DFT results

Compound & Symmetry & Functional & Remark & Electron effective mass [m_0] \\
\hline
K$_2$AgLiTeSe & I2$_1$2$_1$2$_1$, no. 24 & HSE06 & - & 0.20 \\
lead cadmium zinc selenide PbCd$_2$ZnSe$_4$ & Pm, no. 6 & GGA-PBEsol & - & 0.28 \\
In$_2$TeS$_4$ & I4/m, no. 87 & EV93 & - & 0.37 \\
RbSrH2F & P4/mmm & r²SCAN+D3(BJ) & - & 0.49 \\
BaSiSe$_3$ & C2/m, no. 12 & MGGAC & - & 0.74 \\
Li$_2$Be$_2$PBi & P4mm, no. 99 & r²SCAN & - & 0.32 \\
ScHOSe & P2$_1$/m, no. 11 & r²SCAN+D3(BJ) & - & 1.25 \\
potassium lutetium niobium oxide KLu$_2$NbO$_6$ & R3, no. 146 & AM05 & doubtful & 3.38 \\